Calculated properties

Within DFT-PBEsol, a (0001) slab of trigonal Na₃InCl₆ (6.2 Å thick layer) is found to have a conduction band minimum below the vacuum level of 2.83 eV.
A (100) slab of sodium silver chloride NaAg₂Cl₃ (#139) (5.8 Å thick layer) was studied in DFT-HSE06, where its conduction band minimum below the vacuum level equals 3.31 eV.
A (112̄0) slab of In₂AlNAs₂ (#156) (3.9 Å thick layer) was studied in SG4, where its conduction band minimum below the vacuum level equals 3.62 eV.
Within DFT-r2SCAN, the (010) surface of SrYCuS3 (P21/m) (5.8 Å film) is found to have a conduction band minimum below the vacuum level of 3.21 eV.
Within HISS, the (100) surface of KAuBr3 (C2/m) (21.5 Å film) is found to have a conduction band minimum below the vacuum level of 5.07 eV.
The (11-20) surface of RbKZn2P2 (P-3m1) (6.1 Å film) was studied in DFT-r2SCAN, where its conduction band minimum below the vacuum level equals 2.48 eV.
A (110) slab of barium hafnium tungsten nitride BaHfWN₄ (#11) (7.9 Å thick layer) was studied in DFT (LDA), where its conduction band minimum below the vacuum level equals 2.35 eV.
A sheet of SnGeS2Se2 (P21/m) (3 layers) was studied in rVV10 (remark: doubtful), where its conduction band minimum below the vacuum level equals 6.10 eV.
Within MS1, a thin (001)-oriented layer of lutetium zirconium oxide Lu₂ZrO₅ (thickness ≈ 11 Å, indices referred to the ordered cell) is found to have a conduction band minimum below the vacuum level of 1.15 eV.
A neutral S vacancy (6-fold site) in a sheet of Sb2STe2 (40-atom cell) was studied in DFT-r2SCAN (remark: doubtful: the cells may differ in a second way, such as a distortion that only some of them made, so their differences needn't come from the stated change), where its conduction band minimum below the vacuum level equals 4.45 eV.
A sheet of SnS2 (R-3m) (3 layers) was studied in r2SCAN+D3(BJ), where its conduction band minimum below the vacuum level equals 5.21 eV. Experiment gives SnS2 (P-3m1) an electron affinity of 4.16 eV (single crystal, 300 K, slight surface contamination, possible band bending, XPS and IPES).
A (100) slab of Cd₂HgS₂Te (#119) (4.3 Å thick layer) was studied in sX-LDA, where its conduction band minimum below the vacuum level equals 4.15 eV.
A (010) slab of calcium zinc arsenide CaZnAs (#12) (4.2 Å thick layer) was studied in DFT-PBEsol, where its conduction band minimum below the vacuum level equals 2.93 eV.
A (001) slab of hafnium sulfide HfS₂ (#227) (10.2 Å thick layer) was studied in r2SCAN+D3(BJ), where its conduction band minimum below the vacuum level equals 5.05 eV.
Within DFT-HSE06, a (010) slab of Mg₂Zn₃S₄Se (#8) (5.9 Å thick layer) is found to have a conduction band minimum below the vacuum level of 2.98 eV.
Within DFT-PBEsol, a (112̄0) slab of Ga₃AlN₂P₂ (#160) (5.3 Å thick layer) is found to have a conduction band minimum below the vacuum level of 4.58 eV.
A (110) slab of Tl₂Cu₂GeTe₄ (#42) (12.4 Å thick layer) was studied in DFT-HSE06, where its conduction band minimum below the vacuum level equals 4.15 eV.
The (001) surface of CsAuSe2S (C2/c) (14.1 Å film) was studied in DFT-r2SCAN, where its conduction band minimum below the vacuum level equals 3.22 eV.
The (100) surface of MgHg2Te3 (Cmc21) (20.6 Å film) was studied in DFT-r2SCAN, where its conduction band minimum below the vacuum level equals 4.33 eV.
A (010) slab of strontium nitride SrN₆ (#70) (8.6 Å thick layer) was studied in TPSS, where its conduction band minimum below the vacuum level equals 1.82 eV.
Within DFT-HSE06, the (11-20) surface of MgYCuP2 (P3m1) (16.0 Å film) is found to have a conduction band minimum below the vacuum level of 3.08 eV.
A (010) slab of calcium zirconium oxide CaZrO₃ (#63) (10.3 Å thick layer) was studied in r2SCAN+D3(BJ), where its conduction band minimum below the vacuum level equals 1.00 eV.
Within SOGGA, the (110) surface of Ba2MgSeO6 (Fm-3m) (11.2 Å film) is found to have a conduction band minimum below the vacuum level of 4.21 eV.
A (110) slab of Pb₃ZnSTe₃ (#38) (10.3 Å thick layer) was studied in DFT-HSE06, where its conduction band minimum below the vacuum level equals 3.45 eV.
A (100) slab of magnesium cadmium zinc sulfide MgCdZnS₃ (#44) (7.9 Å thick layer) was studied in DFT (LDA), where its conduction band minimum below the vacuum level equals 4.26 eV.
Within DFT-HSE06, a (112̄0) slab of cesium yttrium manganese bromide CsYMnBr₆ (#149) (7.0 Å thick layer) is found to have a conduction band minimum below the vacuum level of 2.83 eV.
A (010) slab of La₃NPSb (#11) (12.9 Å thick layer) was studied in DFT-HSE06, where its conduction band minimum below the vacuum level equals 2.40 eV.
A (100) slab of cadmium tin oxide CdSnO₂ (#11) (11.9 Å thick layer) was studied in r2SCAN+D3(BJ)-ATM, where its conduction band minimum below the vacuum level equals 3.19 eV.
A (100) slab of indium aluminum sulfide InAlS₂ (#5) (20.0 Å thick layer) was studied in HSEsol, where its conduction band minimum below the vacuum level equals 3.31 eV.
Within HISS, a free-standing 2D crystal of W₃Mo₂S₅Se₅ (#8) (2L) (remark: doubtful) is found to have a conduction band minimum below the vacuum level of 3.84 eV.
A (010) slab of rubidium silver tantalum sulfide Rb₂AgTaS₄ (#70) (6.8 Å thick layer) was studied in DFT-HSE06, where its conduction band minimum below the vacuum level equals 2.05 eV.
Within HSEsol, a free-standing 2D crystal of AlAsSiS (#156) (1L) (remark: doubtful) is found to have a conduction band minimum below the vacuum level of 3.88 eV.